MnGa2Se4 in I-4, tetragonal; r2SCAN and PBEsol+U (remark: signs depend on the cell's orientation); piezoelectric stress coefficient (e14) 0.04 C/m²; piezoelectric stress coefficient (e15) 0.02 C/m²; piezoelectric stress coefficient (e31) -0.01 C/m²; piezoelectric stress coefficient (e36) 0.11 C/m²
BaCaTi2O6 in Amm2, orthorhombic; DFT (r2SCAN) (remark: signs depend on the cell's orientation); piezoelectric stress coefficient (e15) -2.22 C/m²; piezoelectric stress coefficient (e24) -2.10 C/m²; piezoelectric stress coefficient (e31) -0.65 C/m²; piezoelectric stress coefficient (e32) -0.72 C/m²; piezoelectric stress coefficient (e33) -2.66 C/m²
Ge3(PO4)F3 in P1; DFT (r2SCAN) (remark: signs depend on the cell's orientation); piezoelectric stress coefficient (e11) -0.55 C/m²; piezoelectric stress coefficient (e12) -0.02 C/m²; piezoelectric stress coefficient (e13) 0.03 C/m²; piezoelectric stress coefficient (e14) 0.16 C/m²; piezoelectric stress coefficient (e15) 0.14 C/m²; piezoelectric stress coefficient (e16) 0.11 C/m²
CaZn3O4 in Cm, monoclinic; DFT (r2SCAN) (remark: signs depend on the cell's orientation); piezoelectric stress coefficient (e11) -0.52 C/m²; piezoelectric stress coefficient (e12) 0.42 C/m²; piezoelectric stress coefficient (e13) 0.03 C/m²; piezoelectric stress coefficient (e15) -0.86 C/m²; piezoelectric stress coefficient (e24) 0.45 C/m²; piezoelectric stress coefficient (e26) 0.36 C/m²
SrZrGe2O7 in C2, monoclinic; DFT (r2SCAN) (remark: signs depend on the cell's orientation); piezoelectric stress coefficient (e14) 0.53 C/m²; piezoelectric stress coefficient (e16) 0.35 C/m²; piezoelectric stress coefficient (e21) -0.09 C/m²; piezoelectric stress coefficient (e22) -0.35 C/m²; piezoelectric stress coefficient (e23) -0.37 C/m²; piezoelectric stress coefficient (e25) 0.08 C/m²
GaSiPS in P3m1, trigonal; r2SCAN+rVV10 and r2SCAN (remark: signs depend on the cell's orientation); piezoelectric stress coefficient (e15) 0.04 C/m²; piezoelectric stress coefficient (e22) -0.01 C/m²; piezoelectric stress coefficient (e31) 0.02 C/m²; piezoelectric stress coefficient (e33) 0.01 C/m²
HgCd2S3 in Cc, monoclinic; r2SCAN+rVV10 and r2SCAN (remark: signs depend on the cell's orientation); piezoelectric stress coefficient (e31) 0.26 C/m²; piezoelectric stress coefficient (e32) 0.28 C/m²; piezoelectric stress coefficient (e33) -0.54 C/m²; piezoelectric stress coefficient (e35) -0.01 C/m²
La5Y11O24 in P1, triclinic; DFT (r2SCAN) (remark: signs depend on the cell's orientation); piezoelectric stress coefficient (e21) -0.03 C/m²; piezoelectric stress coefficient (e22) -0.06 C/m²; piezoelectric stress coefficient (e23) -0.10 C/m²; piezoelectric stress coefficient (e24) 0.03 C/m²; piezoelectric stress coefficient (e25) 0.01 C/m²; piezoelectric stress coefficient (e26) -0.02 C/m²
CuMg2TeO6 in P1; r2SCAN and HSE06 (remark: signs depend on the cell's orientation); piezoelectric stress coefficient (e11) 0.26 C/m²; piezoelectric stress coefficient (e12) 0.03 C/m²; piezoelectric stress coefficient (e13) 0.13 C/m²; piezoelectric stress coefficient (e14) -0.19 C/m²; piezoelectric stress coefficient (e15) 0.00 C/m²; piezoelectric stress coefficient (e16) -0.15 C/m²
KCu2VSe4 in Ama2; DFT (r2SCAN) (remark: signs depend on the cell's orientation); piezoelectric stress coefficient (e15) 0.61 C/m²; piezoelectric stress coefficient (e24) 0.08 C/m²; piezoelectric stress coefficient (e31) 0.07 C/m²; piezoelectric stress coefficient (e32) 0.04 C/m²; piezoelectric stress coefficient (e33) 0.15 C/m²
MgGa2TeSe3 in P1; r2SCAN+rVV10 and r2SCAN (remark: signs depend on the cell's orientation); piezoelectric stress coefficient (e31) 0.00 C/m²; piezoelectric stress coefficient (e32) 0.04 C/m²; piezoelectric stress coefficient (e33) -0.02 C/m²; piezoelectric stress coefficient (e34) 0.01 C/m²; piezoelectric stress coefficient (e35) -0.05 C/m²; piezoelectric stress coefficient (e36) 0.16 C/m²
Mg2HgS3 in Fdd2, orthorhombic; DFT (r2SCAN) (remark: signs depend on the cell's orientation); piezoelectric stress coefficient (e15) 0.35 C/m²; piezoelectric stress coefficient (e24) -0.37 C/m²; piezoelectric stress coefficient (e31) 0.36 C/m²; piezoelectric stress coefficient (e32) -0.35 C/m²; piezoelectric stress coefficient (e33) 0.00 C/m²
HgCdS2 in Pna21, orthorhombic; r2SCAN+rVV10 and r2SCAN (remark: signs depend on the cell's orientation); piezoelectric stress coefficient (e15) 0.31 C/m²; piezoelectric stress coefficient (e24) 0.28 C/m²; piezoelectric stress coefficient (e31) 0.37 C/m²; piezoelectric stress coefficient (e32) 0.37 C/m²; piezoelectric stress coefficient (e33) -0.61 C/m²
Li4Be3(PO4)3Br in P-43n; DFT (r2SCAN) (remark: signs depend on the cell's orientation); piezoelectric stress coefficient (e14) 0.11 C/m²
Na3VO3S in R3c, rhombohedral; DFT (r2SCAN) (remark: signs depend on the cell's orientation); piezoelectric stress coefficient (e15) -0.07 C/m²; piezoelectric stress coefficient (e22) 0.08 C/m²; piezoelectric stress coefficient (e31) -0.08 C/m²; piezoelectric stress coefficient (e33) 0.07 C/m²
CuIn3Se5 in P1, triclinic; r2SCAN+rVV10 and r2SCAN (remark: signs depend on the cell's orientation); piezoelectric stress coefficient (e31) 0.09 C/m²; piezoelectric stress coefficient (e32) 0.07 C/m²; piezoelectric stress coefficient (e33) -0.02 C/m²; piezoelectric stress coefficient (e34) 0.06 C/m²; piezoelectric stress coefficient (e35) -0.11 C/m²; piezoelectric stress coefficient (e36) 0.19 C/m²
BiPdSbO6 in P312, trigonal; DFT (r2SCAN) (remark: signs depend on the cell's orientation); piezoelectric stress coefficient (e14) 0.26 C/m²; piezoelectric stress coefficient (e22) -0.59 C/m²
C24H20BRb in I-42m, tetragonal; r2SCAN+rVV10 and r2SCAN (remark: signs depend on the cell's orientation); piezoelectric stress coefficient (e14) 0.04 C/m²; piezoelectric stress coefficient (e36) 0.01 C/m²
Mg2SnVO6 in P1; r2SCAN+U and HSE06 (remark: signs depend on the cell's orientation); piezoelectric stress coefficient (e21) -0.69 C/m²; piezoelectric stress coefficient (e22) 0.10 C/m²; piezoelectric stress coefficient (e23) -0.23 C/m²; piezoelectric stress coefficient (e24) 0.40 C/m²; piezoelectric stress coefficient (e25) -0.23 C/m²; piezoelectric stress coefficient (e26) 0.54 C/m²
LiAlSi2O6·H2O in P1, triclinic; DFT (r2SCAN) (remark: signs depend on the cell's orientation); piezoelectric stress coefficient (e11) 0.29 C/m²; piezoelectric stress coefficient (e12) -0.05 C/m²; piezoelectric stress coefficient (e13) -0.09 C/m²; piezoelectric stress coefficient (e14) 0.08 C/m²; piezoelectric stress coefficient (e15) -0.03 C/m²; piezoelectric stress coefficient (e16) -0.03 C/m²
Fe3Al2Si3O12 in Cc; r2SCAN+U and HSE06 (remark: signs depend on the cell's orientation); piezoelectric stress coefficient (e31) 0.03 C/m²; piezoelectric stress coefficient (e32) 0.08 C/m²; piezoelectric stress coefficient (e33) 0.09 C/m²; piezoelectric stress coefficient (e35) 0.07 C/m²
SnB2O3F2 in P31m, trigonal; DFT (r2SCAN) (remark: signs depend on the cell's orientation); piezoelectric stress coefficient (e11) -0.08 C/m²; piezoelectric stress coefficient (e15) 0.69 C/m²; piezoelectric stress coefficient (e31) 0.86 C/m²; piezoelectric stress coefficient (e33) 1.29 C/m²
Mn2VO3(PO4) in Cm; r2SCAN+U and HSE06 (remark: signs depend on the cell's orientation); piezoelectric stress coefficient (e31) -0.60 C/m²; piezoelectric stress coefficient (e32) -0.17 C/m²; piezoelectric stress coefficient (e33) 0.09 C/m²; piezoelectric stress coefficient (e35) 0.07 C/m²
WOF3 in P212121, orthorhombic; r2SCAN+U and HSE06 (remark: signs depend on the cell's orientation); piezoelectric stress coefficient (e14) -0.09 C/m²; piezoelectric stress coefficient (e25) -0.11 C/m²; piezoelectric stress coefficient (e36) 0.04 C/m²